Within PET-OMat-S (machine-learned potential), LaRhNiSnSb (No. 129) (-3% (100) biaxial strain) is found to have a strain energy of 21.59 meV atom⁻¹ and a mean in-plane stress σ∥ (positive = tensile) of -5.821 GPa.
In3Ga3P2As4 (No. 156) (+1.6% (11-20) biaxial strain) was studied in r²SCAN, where its strain energy equals 5.206 meV atom⁻¹ and its mean in-plane stress σ∥ (positive = tensile) equals 2.177 GPa.
Within r²SCAN, V2W2Mo3 (C2/m) (-1.5% biaxial strain in the (001) plane) is found to have a strain energy of 10.03 meV atom⁻¹ and a mean in-plane stress σ∥ (positive = tensile) of -7.182 GPa.
Within PET-MAD-S 1.6+D3(BJ) (machine-learned potential), C7H4Br2O (P21/m) (+3% biaxial strain in the (010) plane) is found to have a strain energy of 1.685 meV atom⁻¹ and a mean in-plane stress σ∥ (positive = tensile) of 0.628 GPa.
cubic TiS2 (ε_[001] = -2.4%, uniaxial) was studied in r2SCAN-L, where its strain energy equals 2.365 meV atom⁻¹ and its longitudinal stress in uniaxial tension (+) or compression (−) equals -1.426 GPa.
As2S2Se (No. 160) (+0.5% (0001) biaxial strain) was studied in r2SCAN+D3(BJ), where its strain energy equals 0.456 meV atom⁻¹ and its mean in-plane stress σ∥ (positive = tensile) equals 0.742 GPa.
Ca2Ga2O5 (No. 46) (-1% (001) biaxial strain) was studied in PBEsol, where its strain energy equals 2.356 meV atom⁻¹ and its mean in-plane stress σ∥ (positive = tensile) equals -2.896 GPa.
Al4InP2Sb3 (No. 44) (ε_[001] = +0.75%, uniaxial) was studied in MACE-MPA-0 (machine-learned potential), where its strain energy equals 0.231 meV atom⁻¹ and its longitudinal stress in uniaxial tension (+) or compression (−) equals 0.371 GPa.
Within PET-OMat-S (machine-learned potential), BeCdHgSe3 (P3m1) (+1% biaxial strain in the (0001) plane, other dimensions held) is found to have a strain energy of 1.595 meV atom⁻¹ and a mean in-plane stress σ∥ (positive = tensile) of 0.963 GPa.
PtS (No. 84) ([100]–[001] shear strain: +2.25%) was studied in r²SCAN, where its strain energy equals 1.295 meV atom⁻¹ and its shear stress equals 1.074 GPa.
Within r2SCAN+D3(BJ), Hf5S6Te4 (No. 156) (+2.25% (0001) biaxial strain) is found to have a strain energy of 9.439 meV atom⁻¹ and a mean in-plane stress σ∥ (positive = tensile) of 2.784 GPa.
cinnabar (HgS) ([1-100]–[11-20] shear strain: +1.5%) was studied in PET-MAD-S 1.6+D3(BJ) (machine-learned potential), where its strain energy equals 0.228 meV atom⁻¹ and its shear stress equals 0.212 GPa.
InSb (No. 63) ([010]–[100] shear strain: +1.5%) was studied in PBEsol (remark: doubtful), where its strain energy equals 0.581 meV atom⁻¹.
SnGe2SiSe8 (No. 81) (-0.5% (100) biaxial strain) was studied in MACE-MPA-0 (machine-learned potential), where its strain energy equals 0.192 meV atom⁻¹ and its mean in-plane stress σ∥ (positive = tensile) equals -0.209 GPa.
NiPt (P2/m) (+1% uniaxial strain along [001]) was studied in MACE-MPA-0 (machine-learned potential), where its strain energy equals 0.859 meV atom⁻¹ and its longitudinal stress in uniaxial tension (+) or compression (−) equals 2.028 GPa.
Within SOGGA, InGa5P2Sb4 (P3m1) (-1.5% biaxial strain in the (0001) plane) is found to have a strain energy of 5.054 meV atom⁻¹ and a mean in-plane stress σ∥ (positive = tensile) of -1.981 GPa.
Within LDA, KBaP (F-43m) (-1.2% biaxial strain in the (110) plane) is found to have a strain energy of 1.491 meV atom⁻¹ and a mean in-plane stress σ∥ (positive = tensile) of -0.585 GPa.
FeAl (No. 221) (+1.6% (111) biaxial strain) was studied in SevenNet-l3i5 (machine-learned potential), where its strain energy equals 7.847 meV atom⁻¹ and its mean in-plane stress σ∥ (positive = tensile) equals 6.492 GPa.
UFe3B2 (No. 191) (+4.5% (0001) biaxial strain) was studied in CHGNet 0.3.0 (machine-learned potential), where its strain energy equals 27.84 meV atom⁻¹ and its mean in-plane stress σ∥ (positive = tensile) equals 11.15 GPa.
y-Y2Si2O7 (+2% (001) biaxial strain) was studied in r²SCAN, where its strain energy equals 6.849 meV atom⁻¹ and its mean in-plane stress σ∥ (positive = tensile) equals 4.420 GPa.
Within MACE-MPA-0 (machine-learned potential), BaPb2Te3 (No. 164) (+1% (0001) biaxial strain) is found to have a strain energy of 1.192 meV atom⁻¹ and a mean in-plane stress σ∥ (positive = tensile) of 0.495 GPa.
K2SnAs2 (No. 72) (uniaxial ε_[010] = +1.6%, ε⊥ = 0) was studied in r²SCAN, where its strain energy equals 0.901 meV atom⁻¹ and its longitudinal stress in uniaxial tension (+) or compression (−) equals 0.556 GPa.
InGa3Sb3As (No. 160) (ε_[11-20] = -1%, uniaxial) was studied in r²SCAN, where its strain energy equals 0.833 meV atom⁻¹ and its longitudinal stress in uniaxial tension (+) or compression (−) equals -0.893 GPa.
GaAlBi2 (No. 25) (-1.5% (001) biaxial strain) was studied in PET-OMat-S (machine-learned potential), where its strain energy equals 2.643 meV atom⁻¹ and its mean in-plane stress σ∥ (positive = tensile) equals -0.858 GPa.